Calculated properties

## an isolated pair of neutral Ca and La atoms, lowest electronic state found, relative to the separate atoms
scalar-relativistic LDA results
remark: not checked against measurements
V(r = 1.2 Å): 76.91 eV
V(r = 1.3 Å): 52.49 eV
V(r = 1.4 Å): 36.35 eV
V(r = 1.5 Å): 24.92 eV
V(r = 1.6 Å): 16.95 eV
V(r = 1.8 Å): 7.426 eV

## an isolated pair of neutral Rb and Cd atoms, lowest electronic state found, relative to the separate atoms
scalar-relativistic LDA results
remark: not checked against measurements
V(r = 1.3 Å): 60.07 eV
V(r = 1.4 Å): 41.22 eV
V(r = 1.5 Å): 28.61 eV
V(r = 1.6 Å): 20.10 eV
V(r = 1.8 Å): 10.33 eV
V(r = 2 Å): 5.613 eV

## an isolated pair of neutral Li and Ge atoms, lowest electronic state found, relative to the separate atoms
scalar-relativistic PBE0 results
remark: not checked against measurements
V(r = 0.07 Å): 11630.9 eV
V(r = 0.1 Å): 6806.9 eV
V(r = 0.125 Å): 4741.9 eV
V(r = 0.15 Å): 3447.7 eV
V(r = 0.2 Å): 1966.4 eV
V(r = 0.25 Å): 1209.6 eV

## N + Ar system (two neutral atoms in free space), lowest state found, referenced to the free atoms
scalar-relativistic MP2 results
remark: not checked against measurements
V(r = 1.4 Å): 5.542 eV
V(r = 1.5 Å): 4.477 eV
V(r = 1.6 Å): 3.864 eV
V(r = 1.8 Å): 3.243 eV
V(r = 2 Å): 1.735 eV
V(r = 2.2 Å): 0.879 eV

## Y + Pt system (two neutral atoms in free space), lowest state found, referenced to the free atoms
scalar-relativistic r2SCAN results
remark: not checked against measurements
V(r = 0.35 Å): 10269.4 eV
V(r = 0.4 Å): 7069.3 eV
V(r = 0.45 Å): 4959.4 eV
V(r = 0.5 Å): 3512.1 eV
V(r = 0.6 Å): 1882.9 eV
V(r = 0.7 Å): 1089.4 eV

## Br + Y system (two neutral atoms in free space), lowest state found, referenced to the free atoms
scalar-relativistic ωB97M-V results
remark: not checked against measurements
V(r = 0.3 Å): 8666.7 eV
V(r = 0.35 Å): 5840.9 eV
V(r = 0.4 Å): 4045.1 eV
V(r = 0.45 Å): 2920.9 eV
V(r = 0.5 Å): 2171.7 eV
V(r = 0.6 Å): 1160.2 eV

## Mn + Mo system (two neutral atoms in free space), lowest state found, referenced to the free atoms
scalar-relativistic CCSD(T) results
remark: not checked against measurements
V(r = 0.3 Å): 7014.8 eV
V(r = 0.35 Å): 4676.5 eV
V(r = 0.4 Å): 3258.8 eV
V(r = 0.45 Å): 2336.7 eV
V(r = 0.5 Å): 1709.1 eV
V(r = 0.6 Å): 964.2 eV

## H + Zn system (two neutral atoms in free space), lowest state found, referenced to the free atoms
scalar-relativistic ωB97M-V results
remark: not checked against measurements
V(r = 0.05 Å): 5920.8 eV
V(r = 0.07 Å): 3725.5 eV
V(r = 0.1 Å): 2193.7 eV
V(r = 0.125 Å): 1540.1 eV
V(r = 0.15 Å): 1132.6 eV
V(r = 0.2 Å): 660.2 eV

## an isolated pair of neutral Si and Ga atoms, lowest electronic state found, relative to the separate atoms
scalar-relativistic ωB97M-V results
remark: not checked against measurements
V(r = 0.5 Å): 854.1 eV
V(r = 0.6 Å): 497.2 eV
V(r = 0.7 Å): 284.1 eV
V(r = 0.8 Å): 166.1 eV
V(r = 0.9 Å): 101.6 eV
V(r = 1 Å): 65.06 eV

## Cl + Ar system (two neutral atoms in free space), lowest state found, referenced to the free atoms
scalar-relativistic ωB97M-V results
remark: not checked against measurements
V(r = 1 Å): 86.70 eV
V(r = 1.1 Å): 56.10 eV
V(r = 1.2 Å): 37.15 eV
V(r = 1.3 Å): 25.47 eV
V(r = 1.4 Å): 18.27 eV
V(r = 1.5 Å): 13.26 eV

## N + W system (two neutral atoms in free space), lowest state found, referenced to the free atoms
scalar-relativistic MP2 results
remark: not checked against measurements; lacks spin-orbit coupling, which matters here
V(r = 1.4 Å): -3.793 eV
V(r = 1.5 Å): -5.868 eV

## an isolated pair of neutral Be and F atoms, lowest electronic state found, relative to the separate atoms
scalar-relativistic LDA results
remark: not checked against measurements
V(r = 0.05 Å): 7544.3 eV
V(r = 0.07 Å): 4845.6 eV
V(r = 0.1 Å): 2925.1 eV
V(r = 0.125 Å): 2073.4 eV
V(r = 0.15 Å): 1529.1 eV
V(r = 0.2 Å): 897.1 eV